Computed values

At the r2SCAN ΔSCF level, an In atom (with a share of the trapped electrons; neighbours O at 2.23, 2.36 and 2.37 Å; nearest metal Ga at 3.01 Å; 3.85 Å from the defect) at interstitial H (charge -1; as a hydroxyl; nearest metals Ga at 2.4 Å, Ga at 2.5 Å, Ga at 2.5 Å, Ga at 2.7 Å and In at 3.3 Å) in amorphous In-Ga-Zn oxide (In:Ga:Zn = 1:3:2) (remark: not checked against measurements; a learned potential made the glass; it may ionize in a larger cell; metals trap two of the electrons, and in HSE06 such forms are almost never as stable as charge +1; without the cell's charged background, about 0.2 eV higher per unit of positive charge) shows a core-level In 3d binding-energy shift (relative to its element's mean in the defect-free film) of -0.81 eV.
According to DFT-r2SCAN, N bound to a monovacancy in hexagonal titanium (Ti) (P6_3/mmc, hexagonal) (equilibrium vacancies, 1 bar NH3 + 1 bar H2, compound formation excluded) (remark: not checked against measurements; a site further from the vacancy may bind it more; beyond the dilute limit, so only a formal value) has a log10 of the solubility in N atoms per host atom (100 °C) of 16.9, a log10 of the solubility in N atoms per host atom (400 °C) of 10.3 and a log10 of the solubility in N atoms per host atom (800 °C) of 7.4.
According to PBEsol ΔSCF on r2SCAN+rVV10 geometries, a C atom (in C12H13Ru; bonded to H, 2 C and Ru; C-C 1.44 to 1.52 Å, C-Ru 2.19 Å) of reacted (benzene)(1,3-cyclohexadiene)ruthenium (split into C12H13Ru (on Ru) and H (on Ru)) on adsorbate-free Ru (0001) facet (surface concentration Γ = 0.99 nm⁻²) (remark: its lab check passed, but had no case like this; other products may be lower) has a core-level C 1s binding energy (from the Fermi level, calibrated to one measured line) of 283.92 eV.
At the DFT-r2SCAN level, an O atom (bonded to 1 In and 2 Zn; 3.10 Å from the defect) at an O vacancy (charge 0; the missing O was bonded to 2 Ga and 1 Zn; nearest metals Zn at 1.6 Å, Ga at 1.6 Å, Ga at 1.6 Å, Ga at 3.1 Å and Ga at 3.3 Å) in amorphous In-Ga-Zn oxide (In:Ga:Zn = 1:2:1) (remark: such values missed their lab check; a learned potential made the glass) shows a quadrupole coupling C_Q of ¹⁷O of 5.70 MHz and a field-gradient asymmetry η of 0.42.
According to ωB97M-V//ωB97X-D3(BJ), the gas-phase dissociative ionization e⁻ + GeMe2I → GeMe2 + I⁺ + 2 e⁻ (remark: not checked against measurements; a structure keeps a stray imaginary mode) has a thermochemical threshold energy at 0 K of 12.11 eV.
At the ωB97X-D3(BJ) level, the gas-phase protonolysis TS for MoF5 + HCl → MoClF4 + HF (on the S = 1/2 spin surface) shows a magnitude of the imaginary frequency of 668 cm-1, a total Hirshfeld charge on the first reactant's atoms of -0.03 e and a net spin population on the first reactant's atoms of 0.98.
At the detailed balance with unit sticking on optB88-vdW//rev-vdW-DF2 level, AlCl3 adsorbed on Rh(111) (remark: the same calculation in rev-vdW-DF2 missed its lab check on binding energies; some starts fell apart, so it may be short-lived) shows a log10 of the desorption rate constant in s⁻¹ (200 °C) of -5.6, a log10 of the desorption rate constant in s⁻¹ (300 °C) of -1.9 and a log10 of the desorption rate constant in s⁻¹ (400 °C) of 0.7.
At the ωB97M(2)//PBE0-D3(BJ) level, the gas-phase reaction HfCl3(SMe) → HfCl3 + SMe (remark: not checked against measurements) shows a bond dissociation enthalpy at 298 K of 373.6 kJ/mol.
At the rev-vdW-DF2 level, Ta(N(CH3)2)4 adsorbed on Al3Ta(110) terminated by a plane of Al atoms shows a net Bader charge on the adsorbate of -0.88 e, a work function change on adsorption (one adsorbate per 1.86 nm²) of -0.94 eV and a highest harmonic wavenumber of the adsorbate of 3043 cm-1.
According to RPBE, an ordered alloy with Sc substituting for 1 of 2 Ga atoms in gallium mononitride (GaN) (P6_3mc, hexagonal) (wurtzite, charge-neutral GaScN2 cell, space group P3m1, Sc occupying entire (0001) planes, (10-10)[-12-10] shear with all other stress components relaxed) (remark: not checked against measurements; earlier instabilities weren't tested) has an ideal shear strength (first peak of the true stress) of 8.16 GPa, an engineering shear strain at the peak stress of 21 % and a change in the ideal shear strength from the pure host's of -56.1 %.
At the a collision-limit estimate on CCSD(T)//PBE0-D3(BJ) level, the gas-phase reaction SeMe(OtBu) → SeMe + OtBu (remark: not checked against measurements) shows a log10 of an upper bound on the high-pressure rate constant in s⁻¹ (200 °C) of -6.8, a log10 of an upper bound on the high-pressure rate constant in s⁻¹ (300 °C) of -2.4 and a log10 of an upper bound on the high-pressure rate constant in s⁻¹ (400 °C) of 0.8.
At the HSE06 on r2SCAN geometries level, an O atom (bonded to 1 In and 2 Ga; 2.52 Å from the defect) at interstitial H (charge +1; as a hydroxyl; nearest metals Ga at 2.7 Å, In at 2.8 Å, In at 2.8 Å, In at 2.8 Å and Zn at 2.9 Å) in amorphous 3:1:2 indium-gallium-zinc oxide (remark: such values missed their lab check; a learned potential made the glass; includes a lasting rearrangement of the glass) shows a quadrupole coupling C_Q of ¹⁷O of 4.55 MHz.
At the B2GP-PLYP-D3(BJ)//ωB97X-D3(BJ) level, dissociative electron attachment to gas-phase Co(SiCl3)(CO)3 forming SiCl3⁻ and Co(CO)3 (remark: not checked against measurements; the double hybrid and the other functionals disagree; spin-contaminated) shows a thermochemical threshold energy at 0 K of 1.09 eV.
At the rev-vdW-DF2 level, solid Zr(C5H5)2(Me)Cl (molecular solid, space group P21/c, 4 f.u. per primitive cell, ordered approximation to the disordered crystal) shows a density of 1.705 g/cm³ and a lattice constant along the unique axis of 11.754 Å.
According to DFT-r2SCAN, an O atom (bonded to 3 In; 3.33 Å from the defect) at an O vacancy holding one H (charge +1; as H on metal; the missing O was bonded to 3 In and 1 Ga; nearest metals Ga at 1.7 Å, In at 2.2 Å, In at 2.5 Å, Ga at 3.3 Å and In at 3.4 Å) in amorphous In-Ga oxide (In:Ga = 3:1) (remark: such values missed their lab check; a learned potential made the glass) has a quadrupole coupling C_Q of ¹⁷O of 4.12 MHz and a field-gradient asymmetry η of 0.85.
At the HSE06 ΔSCF on r2SCAN+rVV10 geometries level, a C atom (in C6H19N2Si, which has no bond to the surface; bonded to 3 H and N; C-N 1.49 Å; one of 3 alike) of reacted SiMe2(NMe2)2 (turned into C6H19N2Si (with H from the slab, with no bond to the surface)) on hydroxylated anatase TiO2 (001) facet with 4.7 singly coordinated OH groups per nm² (surface concentration Γ = 0.78 nm⁻²) (remark: its lab check passed, but had no case like this; the real surface's full reconstruction is left out; other products may be lower) shows a core-level C 1s binding energy (from the vacuum level of the adsorbate-free surface, calibrated to one measured line) of 292.05 eV.